compound, space group, method, remark, K_0 [GPa]
InGa2Sb3, Imm2, DFT (PBEsol), -, 48
Cs2PbZn2Te4, "C2/m, no. 12", r2SCAN meta-GGA, -, 22
La3ZnCdSn2, Imm2, DFT (PBEsol), -, 56
Cu3MoN4, "Pmn21, no. 31", PET-OMat-S (machine-learned potential), -, 144
Ba2SnTe3, "P-3m1, no. 164", PET-OMat-S (machine-learned potential), -, 31
In2AlGaTeSe3, "Cm, no. 8", PET-MAD-S 1.6 (machine-learned potential), -, 21
WCoAl5, P4/mmm, DFT (PBEsol), -, 143
Ni4CuAgAl2, "Cmmm, no. 65", EAM (force field), doubtful: it relaxed to a cell whose proportions differ from the given one's by over 8%, 94